First-principles data

BeCd2SeTe2 in I-4m2; DFT-HSE06; mean electron mass 0.15 m_e